Calculated properties

Compound  Symmetry  Method  Remark  Result
Mo3TiS5Se3  P3m1  rVV10  -  DOS near E_F (about ±0.4 eV) 0.195 states/eV per atom
alpha-titanium nitride bromide  -  PBE+D3(BJ)  doubtful  conduction-band effective mass 0.29 m₀